Computed values

The reaction O-H* + Si2H6 → O-SiH2(SiH3)* + H2 (first ligand exchange) on amorphous SiO2 with 4.1 OH per nm² (1.45 nm² cell) was studied in r2SCAN+rVV10 (remark: one patch of a glass that a learned potential made; charges from the smooth valence density), where its Bader atomic charge on the reacting Si centre at the saddle point equals 2.13 e.

Within r2SCAN+rVV10, the reaction [CHO2]* + Hf(NMe2)4 → NMe2* + [CHO2]Hf(NMe2)3 (Hf(NMe2)4 = tetrakis(dimethylamido)hafnium) at a full inhibitor layer of HCOOH (bound by HCOOH + NH2* → CHO2* + NH3; 4.3 per nm²) on amorphous Si3N4 with 4.3 NH2 and 4.3 NH per 100 Å² of surface (simulation cell cross-section 1.16 nm²) (remark: an unconfirmed saddle; one patch of a glass that a learned potential made; other bonds change too; the slab has a lower form) is found to have a Bader net atomic charge of the reacting Si at the saddle point of 3.11 e, a Bader net atomic charge of the reacting O at the saddle point of -1.33 e, a Bader net atomic charge of the reacting Hf at the saddle point of 2.48 e and a Bader net atomic charge of the reacting N at the saddle point of -1.60 e.